Q: What does GGA-PBEsol give for a neutral P vacancy (site 2 of 2) in In8N3P2As3 (Pm) (32-atom cell, from the pure elements) (remark: doubtful)?
A: The defect formation enthalpy ΔH_f is 1.18 eV.

Task: estimate the HSE12s result for Bi_As in As2Cs2Ni (No. 15) (1 out of 12) (remark: doubtful: the step to a band edge, which was taken from another method's bands, may not hold here).
Answer: calculated widest gap in the density of states around E_F 1.776 eV and calculated HOMO-LUMO gap 1.776 eV